crystal; symmetry; case; functional; remark; result
LaO8RbW2; C2/m; vanadium atom occupying a W lattice site, 4i position, fractional coordinates 0.3, 0, 0.07; r2SCAN with HSE06 band edges; -; Ec − ε(-2/-1) 0.60 eV
CsFeMo2O8; P-3; at 300 K; r2SCAN+U; -; "lattice thermal conductivity κL 1.4 W/(m·K); lattice thermal conductivity κ_pure of isotopically pure material 1.4 W/(m·K); lattice thermal conductivity at a grain size of 100 nm 1.3 W/(m·K); lattice contribution to the thermal diffusivity 0.81 mm²/s; Cv-weighted anharmonic phonon linewidth as % of frequency 4.3"
CoNbRu; P63/mmc; -; r2SCAN+SOC; -; μ_orb of Co (spins ∥ c) 0.010 Bohr magnetons
Ba2Bi2O5(100) deposited on BeSe(111)A; -; -; r2SCAN+rVV10 with HSE06 band edges; -; "valence band offset ΔEv (positive if lower in BeSe) -1.09 eV; conduction band offset ΔEc (positive if lower in BeSe) -1.73 eV"
SrAsO3; P1; -; r2SCAN; -; "r.m.s. amplitude of vibration of oxygen parallel to the a axis at 298 K 0.148 Å; RMS atomic displacement (O, b axis, 298 K) 0.140 Å; rms displacement of O along c at 298 K 0.117 Å"
O8PdTc2Tl; P-1; -; r2SCAN; -; magnitude of the Pd spin magnetic moment with spin-orbit coupling 0.41 Bohr magnetons
AlGaSb2(001)/LaZn4 interface; -; -; r2SCAN with HSE06 band edges; this method failed its lab check; "n-type SBH 0.17 eV; p-type SBH 0.68 eV"
AuMg4Sn; R-3m; -; r2SCAN; -; "Au-site Vzz -4.41 ×10²¹ V/m²; EFG asymmetry parameter η at the Au site 0.00; unsigned quadrupole coupling constant (QCC) of Au 58.3 MHz; highest Au NQR frequency 29.1 MHz"
perovskite BaS3Zr; -; -; r2SCAN+SOC; The undoped crystal's own electrons and holes change the coefficient by 10 μV/K or more up to 10¹⁸ per cm³ at 900 K, and the second set's often at heavier doping and lower temperature too. Those values hang on the gap, and on giving electrons and holes the same relaxation time. r2SCAN usually makes a gap too narrow. HSE06 gives these bands a gap of 1.75 eV; "σaa/τ at zero doping and T = 600 K 3.2e-05 ×10¹⁸ per Ω m s; intrinsic b-axis conductivity per unit relaxation time (σb/τ) at T = 600 K 5e-05 ×10¹⁸ per Ω m s; intrinsic σ/τ along c at 600 K 2.9e-05 ×10¹⁸ per Ω m s"
CuFePd6; P4/mmm; -; r2SCAN+SOC; -; "μ_orb of Fe (spins ∥ c) 0.069 Bohr magnetons; iron orbital moment m_orb for S ∥ a 0.061 Bohr magnetons"
MnO6Sr2Zr; Fm-3m; -; r2SCAN+SOC; -; "μ_orb of Mn (spins ∥ c) -0.016 Bohr magnetons; manganese orbital moment m_orb for S ∥ a -0.016 Bohr magnetons"
AuNiO2; R-3m; gold-197 Mössbauer spectra; r2SCAN; -; "quadrupolar splitting for Au -2.87 mm/s; Au-site Vzz -27.0 ×10²¹ V/m²; EFG asymmetry parameter η at the Au site 0.00"
K2Dy2USe6; C2/m; -; r2SCAN+rVV10; 4f levels left out; spin-orbit-corrected formation energy per atom -1.897 eV atom⁻¹
C2Ca11N10; P42/mnm; temperature: 300 K; r2SCAN; -; "a-axis lattice thermal conductivity 1.4 W/(m·K); κL,b 1.4 W/(m·K)"
SrY2S4; Cmcm; holes; r2SCAN+SOC; -; S at carrier concentration 1e+21 cm⁻³ and T = 300 K 56 uV/K
β-BLi3N2; -; B_i; r2SCAN with HSE06 band edges; further charges may be stable; ZPL for capture of a valence-band hole (initial charge state +2) 2.50 eV
Au4CeSi2; Cmmm; -; r2SCAN; -; Si-site Vzz 1.36 ×10²¹ V/m²
CaMn2O6Zr; R3; -; r2SCAN+SOC; -; "magnetic anisotropy energy density 0.031 MJ/m³; MCA energy 0.011 meV per magnetic atom"
IrP6Rh; C2/m; iridium-193 Mössbauer spectra; r2SCAN; -; "quadrupolar splitting for Ir -0.63 mm/s; Ir-site Vzz -4.06 ×10²¹ V/m²; EFG asymmetry parameter η at the Ir site 0.23"
CoMgO12P4; C2/c; temperature: 300 K; r2SCAN+U; -; upper cut-off frequency enclosing 90% of the integrated spectral thermal conductivity κ(ω) for 100 nm grains 258 cm-1
BaO5RhSr2; Immm; -; r2SCAN shifted to the HSE06 gap; -; RI at 589 nm 1.82
GdHgRbSe3; Cmcm; -; r2SCAN+rVV10; -; "Hg-site Vzz -18.6 ×10²¹ V/m²; EFG asymmetry parameter η at the Hg site 0.35; unsigned quadrupole coupling constant (QCC) of Hg 174 MHz; highest Hg NQR frequency 88.8 MHz"
BaRuV2O8; C2/m; -; r2SCAN; -; "5p orbital population per Ba atom (occupied states) 5.9; centre of gravity of the occupied Ba 5p states with respect to the top of the valence band -12.03 eV; 4d orbital population per Ru atom (occupied states) 5.7; centre of gravity of the occupied Ru 4d states with respect to the top of the valence band -4.10 eV; 3d orbital population per V atom (occupied states) 3.0; centre of gravity of the occupied V 3d states with respect to the top of the valence band -4.69 eV"
Ba3Mg2Ga4; C2/m; -; r2SCAN; -; volume 30.1 Å^3/atom